## low-density a-InGaZnO4 model with ρ = 4.75 g·cm⁻³, Ga atom (bonded to 4 O at 1.81 to 1.86 Å), quenched structure 4, no defects
r²SCAN results
remark: such values missed their lab check; a learned potential made the glass
quadrupole coupling C_Q of ⁷¹Ga: 17.8 MHz
field-gradient asymmetry η: 0.22

## Ga-Zn-O in the amorphous phase (Ga:Zn at. ratio 1:2), Ga atom (bonded to 4 O; 3.85 Å from the defect) at interstitial H (charge +1; as a hydroxyl; nearest metals Ga at 2.4 Å, Zn at 2.4 Å, Zn at 2.4 Å, Zn at 2.7 Å and Zn at 2.9 Å)
LAK on r²SCAN geometries results
remark: such values missed their lab check; a learned potential made the glass; includes a lasting rearrangement of the glass
quadrupole coupling C_Q of ⁷¹Ga: -7.5 MHz

## amorphous multicomponent oxide with In, Ga and Zn cations in a mole ratio of 1:3:2, Ga atom (bonded to 4 O at 1.83 to 1.88 Å) (the lower in coupling of 2 such), quenched structure 1, no defects
HSE06 on r²SCAN geometries results
remark: such values missed their lab check; a learned potential made the glass
quadrupole coupling C_Q of ⁷¹Ga: -16.7 MHz

## Ga2O3 in the amorphous phase, Ga atom (bonded to 5 O; 2.91 Å from the defect) (the lower in coupling of 2 such) at an O vacancy holding two H (charge 0; as two H on metals; the missing O was bonded to 3 Ga; nearest metals Ga at 1.6 Å, Ga at 1.8 Å, Ga at 2.7 Å, Ga at 2.8 Å and Ga at 3.4 Å)
HSE06 on r²SCAN geometries results
remark: such values missed their lab check; a learned potential made the glass
quadrupole coupling C_Q of ⁷¹Ga: -13.1 MHz

## amorphous multicomponent oxide with In, Ga and Zn cations in a mole ratio of 1:2:1, Ga atom (bonded to 4 O; to 5 O without the defect; 2.38 Å from the defect) at an O vacancy (charge 0; the missing O was bonded to 3 Ga; nearest metals Ga at 1.6 Å, Ga at 1.8 Å, Ga at 2.4 Å, Zn at 2.7 Å and Ga at 3.5 Å)
LAK on r²SCAN geometries results
remark: such values missed their lab check; a learned potential made the glass; the sign means little, as η is near 1
quadrupole coupling C_Q of ⁷¹Ga: -19.5 MHz